Calculated properties

CoSc3 (space group Pnma)
functional: r2SCAN meta-GGA
interband ε2 (0.5 eV): 52
interband ε2 (0.75 eV): 35
interband ε2 (1 eV): 25
interband ε2 (1.25 eV): 22
interband ε2 (1.5 eV): 25
interband ε2 (2 eV): 22

AlH5C6OCl2 (space group P-1)
functional: r2SCAN+rVV10
field gradient Vzz (Al): 2.73 ×10²¹ V/m²
field gradient's asymmetry (Al): 0.32
quadrupole coupling size (Al): 9.69 MHz
highest NQR line (Al): 2.85 MHz
field gradient Vzz (O): 13.0 ×10²¹ V/m²
field gradient's asymmetry (O): 0.56

AgCl4Fr2 (space group P4/mmm)
functional: r2SCAN+rVV10
mean Bader charge (Fr): 0.88 e
mean Bader charge (Ag): 0.77 e
mean Bader charge (Cl): -0.63 e

NiSiZr2 (space group Amm2)
functional: r2SCAN meta-GGA
remark: metallic, and in good metals electrons carry most of the heat
bulk over shear modulus: 2.18
longitudinal sound speed: 6.00 km/s
transverse sound speed: 3.20 km/s
mean sound speed: 3.57 km/s
Debye temperature: 410 K
minimum lattice thermal conductivity: 1.0 W/(m K)

CLa6Sn2 (space group Fm-3m)
functional: r2SCAN meta-GGA
electrons per atom (filled shells, Sn 5p): 3.0
band centre from the Fermi level (filled shells, Sn 5p): -1.92 eV
electrons per atom (filled shells, C 2p): 2.9
band centre from the Fermi level (filled shells, C 2p): -2.63 eV

Al3C3Cr2Ta4 (space group C2/c)
functional: r2SCAN meta-GGA
mean Bader basin volume (Ta): 14.7 Å³
mean Bader basin volume (Cr): 11.4 Å³
mean Bader basin volume (Al): 16.1 Å³
mean Bader basin volume (C): 10.6 Å³

Ca3F7 (space group C2/m)
functional: r2SCAN shifted to the HSE06 gap
refractive index at long wavelengths: 1.63
electronic permittivity: 2.65
refractive index at 589 nm: 1.72
birefringence at long wavelengths: 0.437
birefringence at 589 nm: 0.626
onset of direct absorption at 1 per μm: 3.21 eV

SrTi(PO4)2 (space group C2/c)
functional: r2SCAN meta-GGA
nearest neighbours (P–O): 1.51 Å
nearest neighbours (Ti–O): 1.88 Å
nearest neighbours (Sr–O): 2.63 Å